With GFN1-xTB (tight binding), we obtain for Al4 As2 N1 P1 (No. 8) (remark: without LO-TO splitting) a highest Γ-point phonon frequency of 451 cm⁻¹.
With r2SCAN+D3(BJ)-ATM, we obtain for Ga3 In1 Se3 Te1 (No. 156) a harmonic average of the effective mass of holes over crystal directions of 0.267 mₑ, a shear modulus (VRH average) of 16.53 GPa, a Young's modulus (Voigt–Reuss–Hill average) of 41.12 GPa, a second-order elastic constant C<sub>11</sub> of 85.22 GPa and a second-order elastic constant C<sub>12</sub> of 23.44 GPa.